DFT results

1. LiAgCo₂O₄ (C2/m, #12): PBEsol (remark: without LO-TO splitting) top zone-centre optical mode 557 cm-1
2. MnCoNi (P3m1, #156): MEAM (force field) (remark: without LO-TO splitting) top zone-centre optical mode 254 cm-1